DFT results

According to r²SCAN+D4, HgNbO₃ in C2/m has a static εr of 14.1.
At the HSE06 level, AgHCO₃ in P-1 shows a calculated smallest direct gap of 4.00 eV.